Calculated properties

Calculations on Sb randomly substituted for W in cubic W (space group Im-3m) (3.0 per 100 lattice sites) with DFT (PBEsol) yield a d_min(Sb–Sb) of 2.96 Å, a closest Sb···W contact of 2.71 Å and a d_min(W–W) of 2.62 Å.